Within r²SCAN+rVV10, the reaction Si-O + NH3 → Si-NH2 + H-O of one molecule with one Si-O bond in SiO2 with an amorphous structure (at one 1.65 Å bond picked for a low transition state and for a low product, with the attacked Si bonded to 4 O, and the leaving O to 2 Si at an angle of 157° to the bond, with the molecule beside it, before it reacts) (remark: a learned potential made the glass) is found to have a distance from the attacked Si to the leaving O of 1.76 Å, a distance from the attacked Si to the molecule's N of 1.95 Å, a distance from the molecule's N to the transferred H of 1.03 Å and a distance from the leaving O to the transferred H of 2.35 Å. Within r²SCAN+rVV10, the reaction Si-O + HBr → Si-Br + H-O of one molecule with one Si-O bond in organosilicate glass (SiCOH) with two methyl groups to three Si (modelled as Si27C18O45H54) (at one 1.62 Å bond picked as typical, with the attacked Si bonded to 3 O and 1 C, and the leaving O to 2 Si at an angle of 150° to the bond, at the transition state) (remark: the glass is a bond-switching model) is found to have a distance from the attacked Si to the leaving O of 2.23 Å, a distance from the attacked Si to the molecule's Br of 2.37 Å, a distance from the molecule's Br to the transferred H of 2.63 Å and a distance from the leaving O to the transferred H of 0.97 Å.